First-principles data

compound; space group; case; method; remark; net spin moment of the cell [μB]; largest spin moment on one atom [μB]
ZrBaO3; I4/mcm; Ta on the Zr site, 1 out of 8; r²SCAN; doubtful; 0.258; 0.040
Mg11MnB4N12; Cm; close pair; r²SCAN; -; 8; 3.902
CrInS3; -; Sb on the S site (next to 1 Cr and 2 In) in a sheet, 1 out of 12; vdW-DF-C09; doubtful: the moment doesn't fit the electron count, so bands are partly filled on this k-mesh; 12.33; 3.165
SrH4N2; Fddd; Sc on the Sr site, 1 out of 4; HSE06; doubtful; 0.500; 0.025
Ta2YLaO8; C2; Zr on the Ta site (site 1 of 2), 1 out of 4; r²SCAN; -; 1; 0.200
Ca5MnSe6; C2/m; As substituting for Se (site 2 of 2), 1 in 18; r2SCAN+rVV10; -; 14; 4.629
W6PCl17; Imm2; neutral interstitial Cl, 24-atom supercell; r²SCAN; -; 1; 0.778
Mg2AgAlTe4; I-42m; Sb substituting for Te, 1 in 20; PBEsol; -; 1; 0.213